DFT results

r2SCAN+rVV10 run on a shorted capacitor of polar (Pca21) Hf0.5Zr0.5O2 (111) between Ir(111) electrodes, 6 cation planes thick, ordered alloy, fcc Ir strained to fit the film, abrupt single-domain model, polarization counted from cubic fluorite, with 1/2 N added for each outermost cation at its top interface, polarized toward the top interface, at the interface that the polarization points toward (remark: not checked against measurements) finished: maximum O–cation rumpling at the film's termination (positive for O outward) = 0.92 Å